DFT results

Ta2Ru (I4/mmm); PBEsol; formation enthalpy -0.27 eV atom⁻¹
In<sub>4</sub>AlAs<sub>5</sub> (R3m); r²SCAN; formation enthalpy -0.42 eV atom⁻¹
GePb<sub>5</sub>C<sub>2</sub> (R3m); rev-vdW-DF2 (remark: doubtful: it includes the strain energy of another functional's geometry); formation enthalpy 0.82 eV atom⁻¹
Ti<sub>4</sub>N<sub>3</sub> (Cmmm); rMS-RPBEl; formation enthalpy -1.48 eV atom⁻¹
WRh (P4/mmm); OFR2; formation enthalpy -0.16 eV atom⁻¹
Lu<sub>4</sub>SnN<sub>2</sub>S (P-6m2); PBEsol; formation enthalpy -1.62 eV atom⁻¹
Cd<sub>2</sub>HgZn<sub>2</sub>Te<sub>5</sub> (R3m); r²SCAN; formation enthalpy -0.47 eV atom⁻¹
Y<sub>3</sub>ZnAl<sub>2</sub> (P4/mmm); r2SCAN+rVV10+SOC; formation enthalpy -0.46 eV atom⁻¹
WPt2 (I4/mmm); TPSS (remark: doubtful: it includes the strain energy of another functional's geometry); formation enthalpy -0.18 eV atom⁻¹
Ni<sub>3</sub>Si (Pm-3m); r²SCAN; formation enthalpy -0.44 eV atom⁻¹ [measured: formation enthalpy -35.5 kcal/mol (298 K)]
Zr<sub>2</sub>RhGe (P2<sub>1</sub>/m); AM05 (remark: doubtful: it includes the strain energy of another functional's geometry); formation enthalpy -0.80 eV atom⁻¹
AuAg<sub>2</sub>In (I-4m2); RPA@r2SCAN; formation enthalpy -0.11 eV atom⁻¹
Mo5Ir (Cmmm); r²SCAN; formation enthalpy 0.08 eV atom⁻¹
Ba3B2Hf3O12 (P-62m); WC (remark: doubtful: it includes the strain energy of another functional's geometry); formation enthalpy -3.19 eV atom⁻¹
Sc<sub>2</sub>YGaN<sub>4</sub> (C2/m); PET-OMat-S (machine-learned potential); formation enthalpy -1.35 eV atom⁻¹
Nb5WC3 (P3m1); MACE-MPA-0 (machine-learned potential); formation enthalpy -0.45 eV atom⁻¹